Simulation summary

rev-vdW-DF2 run on the transition state for diffusion of N into the Al-terminated Al3Ta(110) surface, 1.4 N atoms/nm², between its most stable site up to 2.15 Å deep and that 2.15 to 5 Å deep finished: N vib. freq. (fixed host, lower of 2 modes ⊥ to path) = 387 cm-1, higher frequency of the two N modes orthogonal to the reaction coordinate in a rigid host = 792 cm-1